Computed values

r2SCAN run on polar o-ZrO2 with 3.12% of the cations replaced by Be and 1.56% of the O sites left vacant as compensation, biaxially strained (+2%) (111) film, single Zr31BeO63 SQS, coherent polarization reversal through the tetragonal structure (remark: the same calculation in r2SCAN+rVV10 missed its lab check; real films switch at far lower fields) finished: E_c,int from the path's maximum slope, forward direction = 16.3 MV/cm, intrinsic coercive field for backward switching, from the steepest slope of the energy path = 11.5 MV/cm